4H-SiC in P6$_3$mc, beryllium-gallium pair (BeSi–GaSi), ground-state configuration in each charge state by DD-r²SCAN (remark: the spin is unsure; not checked against measurements) → lowest principal value of the elastic dipole (positive if it expands the crystal) (charge -1, Fermi level at the valence band top) -4.0 eV, middle principal value of the elastic dipole (positive if it expands the crystal) (charge -1, Fermi level at the valence band top) 8.9 eV, highest principal value of the elastic dipole (positive if it expands the crystal) (charge -1, Fermi level at the valence band top) 13.2 eV
PtAl2 in Fm-3m, added C atom, having taken the site of one Pt, which it pushed off by DFT (r2SCAN) (remark: not checked against measurements; a lower pair with a displaced host atom isn't counted) → formation energy relative to that of C's most stable site (extreme Pt-rich limit, where a native defect costs no energy) 0.00 eV, formation energy relative to that of C's most stable site (extreme Al-rich limit, where a native defect costs no energy) 1.41 eV, formation energy relative to that of C's most stable site (chemical potentials midway between their two extremes) 0.67 eV
pristine Mo(110), band of the C-H stretch of CH bonded to two C and two Mo (the higher in wavenumber of 2 such; one mode per cell) at the reacting site after the step C5H5* → C5H4* + H* (earlier: Cp is adsorbed alone), cell area 1.1 nm² by rev-vdW-DF2 (remark: the product may have lower forms) → mean length of the stretching bonds 1.116 Å
the aqueous cleavage of the Ti-N bond of Ti(NH2)3-NHTi(NH2)3 (a cluster model of a nitrogen-rich nitride of Ti) by HO2⁻ (keeping its O-O bond), 3 further explicit waters, etchant at 1 mol/L, an alternative to the lowest path found, a path on which the metal first binds the new group by PBE0-D3(BJ)/SMD//B3LYP-D4 (remark: this method missed its lab check; the metal has fewer neighbors than in many solids, so may react far more easily than its film; the metal may hold too few waters; ωB97M-V's barriers on metals are below measured ones; forms with a further bridge, which can be much lower, were left out) → Gibbs energy barrier at 25 °C (largest rise from the reactants or any minimum reached first) 37.0 kJ/mol
a-In-Ga-O (cation ratio In:Ga = 1:2), O atom (neighbours Ga at 1.86 Å (which has 3 O), Ga at 1.87 Å (4 O), Ga at 2.33 Å (5 O); 3.0 Å from the defect) at an O vacancy with one H 3.7 Å away (charge 0; as H on metal; the missing O was bonded to 3 Ga; the metals nearest to the vacant site are Ga at 1.7 Å, In at 2.2 Å, In at 2.3 Å, In at 3.0 Å and Ga at 3.4 Å) by DFT (r2SCAN) (remark: a learned potential made the glass; this form is never the stable one in HSE06) → net s spin on the atom (in its PAW sphere) 0.002 electrons, net p spin on the atom (in its PAW sphere) 0.036 electrons
elementary step Al(CH$_3$)I* + * → Al(CH$_3$)* + I* on Cu(111) by harmonic transition-state theory on r²SCAN+rVV10//rev-vdW-DF2 (remark: the same calculation in rev-vdW-DF2 missed its lab check on barriers; a bond is so stretched that an adsorbate may be little more than its pieces) → log10 of the forward rate constant in s⁻¹ (200 °C) 11.5, log10 of the forward rate constant in s⁻¹ (300 °C) 11.7, log10 of the forward rate constant in s⁻¹ (400 °C) 11.8
adsorbate-free GaP(110), etch step (*P)2(*PBr)GaBr → the surface without it + GaBr(g) (GaBr leaving; once the site has reacted with 1 Br2), 1.25 nm² surface cell by r²SCAN+rVV10 (remark: not checked against measurements; it's only for a move to another site) → reaction energy (to the adsorbed products, before desorption) 1.83 eV
the reaction Ir(CH2CHCH2)(CO)3* → Ir(CO)3* + CH2CHCH2* on Ir(211) precovered with 7.7 NH per nm², 1.82 nm² cell by harmonic transition-state theory on rev-vdW-DF2 (remark: this method missed its lab check on clean surfaces' barriers; an adsorbed state may be short-lived; it may split as it lands; the barrier may be far too high, as the path may not begin at the reactant's lowest pose; may be too fast, as any rise to the separated fragments isn't counted) → log10 of the forward rate constant in s⁻¹ (200 °C) 2.0, log10 of the forward rate constant in s⁻¹ (300 °C) 3.8, log10 of the forward rate constant in s⁻¹ (400 °C) 5.1
hexagonal GaN, boron-gallium pair (B$_{Ga}$–Ga$_{i}$), charge 0, spin 1/2, about Cs symmetry, nucleus: Ga with 3 N at 1.94 to 1.95 Å and 1 B at 2.00 Å, 2.99 Å from the atom with the most spin by PBEsol on HSE06 geometries → quadrupole coupling eQVzz/h of ⁶⁹Ga -13.7 MHz, net spin on the atom (in its Voronoi cell) 0.096 electrons
reaction HfCp2(NH)Cl* → HfCp2NCl* + H* on Hf/N-terminated HfN(100) by optB88-vdW//rev-vdW-DF2 (remark: this method puts whole depositions too far uphill) → reaction energy (each species adsorbed separately) 0.10 eV
MgZnO2 (Pmc21) with Zr on 12.5% of the Mg sites (2.6×10²¹ cm⁻³), ordered alloy, periodic array of neutral dopants, at the undoped r2SCAN lattice, site symmetry m, no spin-orbit coupling by HSE06 on r²SCAN geometries (remark: not checked against measurements; the host is distorted throughout the cell; another form is close in energy, and other methods may prefer it; one dopant per cell can't show mixed charge states) → number of free carriers per dopant in the host's bands 0.00
O-vacancy defect near the interface of an amorphous La$_2$O$_3$ film on amorphous SiO$_2$, at a depth of 1.6 Å in amorphous SiO$_2$ from interface 1, 2-fold coordinated by Si, E$_F$ = E$_{VBM}$ of a-La$_2$O$_3$, relative to molecular O$_2$ by DFT (r2SCAN) (remark: one site in one model; the defect moves or rebonds away from this site; not converged with the cell's size; not checked against measurements) → formation energy (charge +2) 1.89 eV
amorphous InGaZnO_x (In/Ga/Zn molar ratio 4/1/1), In atom (bonded to 5 O; 3.10 Å from the defect) at an O vacancy with one H 4.0 Å away (charge -1; as H on metal; the missing O was bonded to 4 In; the metals nearest to the vacant site are In at 1.7 Å, In at 1.9 Å, In at 2.0 Å, Zn at 3.7 Å and Ga at 3.8 Å) by DFT (r2SCAN) (remark: such values missed their lab check, which had only other elements; a learned potential made the glass; metals trap two of the electrons, and in HSE06 such forms are almost never as stable as charge +1) → quadrupole coupling C_Q of ¹¹⁵In 133 MHz, field-gradient asymmetry η 0.44
product complex of the gas-phase ligand exchange TiH2CpCl + SiH4 → TiH3Cp + SiH3Cl, 2S+1 = 1 by ωB97X-D3(BJ) → entropy at 298 K and 1 bar relative to the separated reactants -152.9 J/(mol K), Ti-Si distance (additional bond between the two reactants) 2.45 Å, Ti-Si Mayer bond order (additional bond between the two reactants) 0.56, Ti-H distance (shorter additional bond between the two reactants) 1.96 Å, Ti-H Mayer bond order (shorter additional bond between the two reactants) 0.24, Ti-H distance (longer additional bond between the two reactants) 1.99 Å
gas-phase dissociation Hf(CF3)(NMe2)3⁻ → Hf(CF3)(NMe2)2 + NMe2⁻ by ωB97M-V//ωB97X-D3(BJ) (remark: not checked against measurements; the ion is at best metastable; a dipole-bound anion wouldn't show in this basis) → dissociation energy at 0 K 3.71 eV
wurtzite Zn0.67Mg0.33O with Sc on 4.17% of the cation sites and compensating vacancies on 2.08% of the cation sites, stress-free, one quasi-random Zn29Mg16Sc2O48 cell, uniform polarization reversal through the layered hexagonal structure by DFT (PBEsol) (remark: not checked against measurements) → switching barrier 32.4 meV per formula unit, energy of the reversed state relative to the start, with the dopants left in place 0.0 meV per formula unit